{"formula": "WSnS₄", "sg": "Pmmn", "case": "ultrathin sheet, 1-layer-thick film", "xc": "rVV10", "formation energy from the elements [eV/atom]": -0.32}
{"formula": "Y₉Al₃SO₂", "sg": "P-3m1", "xc": "r²SCAN", "formation energy from the elements [eV/atom]": -1.30}
{"formula": "Sr₄SnO₆", "sg": "R-3c", "xc": "MS2", "formation energy from the elements [eV/atom]": -2.69}
{"formula": "Pb₁₀Mg₂Te₅Se₆S", "sg": "I4mm", "xc": "r²SCAN", "formation energy from the elements [eV/atom]": -0.65}